DFT results

Q: What does PBEsol+DMFT give for Nb2Ta [C2/m, No. 12]?
A: The largest lasting moment of a d shell in the paramagnet is 0.128 μB, the largest instantaneous moment of a d shell is 1.734 μB and the mass enhancement of the quasiparticles is 1.074.

Task: estimate the CHGNet 0.3.0 (machine-learned potential) result for RePd2 [Cmcm, No. 63].
Answer: lowest optical phonon at the zone centre (negative if imaginary) 71.58 cm⁻¹